DFT results

bare Ru(0001) slab, reaction Ru(tmm)(CO)3 → Ru(tmm)(CO)2* + CO* (Ru(tmm)(CO)3 = tricarbonyl(trimethylenemethane)ruthenium) at a full inhibitor layer of pinacolborane (bound by HBpin → BC6H12O2* + ½ H2; 2.5 per nm²), less one molecule per cell,, at a gas pressure of 10 Pa, in a 1.57 nm² simulation cell by transition-state theory on rev-vdW-DF2//r2SCAN+rVV10 (remark: not checked against measurements; from a constrained structure, not a true saddle; with estimated vibrations) → log10 of the back-reaction rate constant in s⁻¹ at 250 °C 11.1, log10 of the forward turnover frequency in s⁻¹ at 250 °C, neglecting the reverse reaction 4.2
clean TiN(100), reaction LaCp3 → La(C5H5)2* + C5H5* (LaCp3 = tris(cyclopentadienyl)lanthanum) at a full inhibitor layer of aniline (bound by aniline → C6H6N* + ½ H2; 4.5 per nm²), in-plane cell area 1.78 nm² by rev-vdW-DF2//r2SCAN+rVV10 (remark: not checked against measurements; a surface atom is drawn up, over an unknown barrier; from a constrained structure, not a true saddle) → transition-state level, with the zero of energy at the separated reactants 7.38 eV, transition-state energy difference between the inhibited and uninhibited surfaces (inhibited − uninhibited, each at its best site) 7.92 eV
bare W(110), reaction [C4H9S]* + HfI4 → I* + [C4H9S]HfI3 at a full inhibitor layer of butanethiol (bound by BuSH → C4H9S* + ½ H2; 6.1 per nm²), less one molecule per cell,, 1.48 nm² cell by rev-vdW-DF2//r2SCAN+rVV10 (remark: not checked against measurements; the reference layer relaxed to a lower form) → energy of the adsorbed products relative to the separated reactants 0.11 eV, energy of the separated products relative to the separated reactants 1.05 eV
a-HfO2 with a surface OH coverage of 6.7 per nm², reaction O-H* + HfCp(OMe)3 → O-Hf(C5H5)(OMe)2* + MeOH (HfCp(OMe)3 = (cyclopentadienyl)trimethoxohafnium) at a full inhibitor layer of aniline (bound by aniline + OH* → C6H6N* + H2O; 4.2 per nm²), less one molecule per cell,, at a gas pressure of 10 Pa, in a 1.19 nm² simulation cell by transition-state theory on ωB97M-V//r2SCAN+rVV10 (remark: not checked against measurements; one patch of a glass that a learned potential made; with estimated vibrations) → kB T² d ln k_des/dT for the gaseous product at 250 °C 0.67 eV, log10 of the desorption rate constant of the gaseous product in s⁻¹ at 250 °C 10.5
bare Cu(111), (1-ethyl-1,4-cyclohexadiene)(ethylbenzene)ruthenium adsorbed on a full inhibitor layer of acetic acid (bound by AcOH → C2H3O2* + ½ H2; 6.7 per nm²), 1.48 nm² cell, gas at 10 Pa by transition-state theory on rev-vdW-DF2//r2SCAN+rVV10 (remark: not checked against measurements; with estimated vibrations) → log10 of the equilibrium fractional coverage by the intact molecule at 250 °C, ignoring reactions -11.3
amorphous SiO2 with a methylated surface, used as a model of SiOCH, having 2.8 Si-CH3 and 1.4 OH per square nanometer, reaction O-H* + Ni(dmap)2 → O-Ni(dmap)* + Hdmap (Ni(dmap)2 = bis(1-dimethylamino-2-propoxo)nickel) at a full inhibitor layer of (dimethylamino)trimethylsilane (bound by SiMe3(NMe2) + H* → SiC3H9* + C2H7N; 0.7 per nm²), at a gas pressure of 10 Pa, in a 1.45 nm² simulation cell by transition-state theory on ωB97M-V//r2SCAN+rVV10 (remark: not checked against measurements; one patch of a glass that a learned potential made; the slab may have a lower form; with estimated vibrations) → kB T² d ln k_des/dT for the gaseous product at 250 °C 0.93 eV, log10 of the desorption rate constant of the gaseous product in s⁻¹ at 250 °C 10.4
Si0.5Ge0.5(100) with Si-OH and Ge-H on every dimer, zigzagging between the two sides of the row, reaction Ru(EtCp)2 → Ru(EtCp)* + EtCp* (with further changes of bonds, opening one of the surface's Si-Ge bonds; Ru(EtCp)2 = bis(ethylcyclopentadienyl)ruthenium), in-plane cell area 1.22 nm² by optB88-vdW//r2SCAN+rVV10 (remark: not checked against measurements; one random arrangement of the alloy) → energy of the adsorbed products relative to the separated reactants 0.34 eV